First-principles data

| Formula | Symmetry | Case | Method | Result |
|---|---|---|---|---|
| Y3Sc2InN6(0 1 0) surface | Cmmm | 21.3 Å film | hybrid DFT (HSE06) | calculated smallest valence-to-conduction band gap at the same k-point 1.368 eV |
| Nb2MoCN2 | P3m1 | substitutional Pb on the Nb site (next to 3 C and 3 N), 1 in 8 | DFT (PBEsol) | mean density of states in a window of roughly ±0.4 eV centred on EF 0.201 states/eV per atom |